DFT results

We ran r2SCAN+rVV10 on a (0001)-oriented rhombohedral Ag2MoBr6 surface [R-3, #148] and found that its adsorption energy of CO by the try's functional is -0.207 eV and its length of the adsorbed CO's bond is 1.138 Å.